DFT results

SnSi6C (space group P-42m) was studied in MACE-MPA-0 (machine-learned potential), where its lowest zone-centre optic mode frequency (negative when imaginary) equals 95.73 cm⁻¹.